Simulation summary

Compound, Symmetry, System, Theory, Result
tetragonal SrLaZr2O6, "I-42m, no. 121", -, DFT-PBEsol, minimum optical phonon frequency ω_min at the Γ point (imaginary modes negative) -103.3 cm^-1
WFe3Si2, P4/mmm, "+1.5% uniaxial strain along [100], other dimensions held", DFT-r2SCAN, minimum optical phonon frequency ω_min at the Γ point (imaginary modes negative) 126.6 cm^-1
orthorhombic CsZnI3, "Cmc21, no. 36", pressure: 3 GPa, DFT-PBEsol, "minimum optical phonon frequency ω_min at the Γ point (imaginary modes negative) 22.26 cm^-1; average ε_∞ 4.725; n_avg (long-wavelength limit, mean over directions) 2.174"
L12 TiIr3, "Pm-3m, no. 221", under biaxial strain of +1% in the (111) plane, DFT-HSE06, minimum optical phonon frequency ω_min at the Γ point (imaginary modes negative) 125.6 cm^-1
alpha-VIr, "Cmmm, no. 65", "+2.4% [010] uniaxial strain, lateral dimensions fixed", DFT-r2SCAN, minimum optical phonon frequency ω_min at the Γ point (imaginary modes negative) 115.1 cm^-1
triclinic ordered Au2SnSe1.5S0.5Te, "P1, no. 1", -, DFT-PBEsol, minimum optical phonon frequency ω_min at the Γ point (imaginary modes negative) 28.36 cm^-1
rhombohedral Bi2Te3, "R-3m, no. 166", +3% uniaxial deformation along [11-20], rev-vdW-DF2, minimum optical phonon frequency ω_min at the Γ point (imaginary modes negative) 40.50 cm^-1
tetragonal ordered Ba0.75Ca0.25S, "P4/mmm, no. 123", -, PET-OMAD-S+D3(BJ) (machine-learned potential), minimum optical phonon frequency ω_min at the Γ point (imaginary modes negative) 43.14 cm^-1
tetragonal RhSn2, "I4/mcm, no. 140", under biaxial strain of +2% in the (110) plane, DFT-r2SCAN, minimum optical phonon frequency ω_min at the Γ point (imaginary modes negative) 84.86 cm^-1
BaCu2O2, I41/amd, +6.75% shear strain between [001] and [100], r²SCAN+D3(BJ), "minimum optical phonon frequency ω_min at the Γ point (imaginary modes negative) 47.93 cm^-1; average ε_∞ 5.631; n_avg (long-wavelength limit, mean over directions) 2.373"
monoclinic TlMgScI2Br4, "C2, no. 5", -, PET-OMAD-S+D3(BJ) (machine-learned potential), minimum optical phonon frequency ω_min at the Γ point (imaginary modes negative) 23.13 cm^-1
monoclinic MgHg2S3, "Cc, no. 9", +3.6% uniaxial deformation along [010], DFT-r2SCAN, minimum optical phonon frequency ω_min at the Γ point (imaginary modes negative) 22.17 cm^-1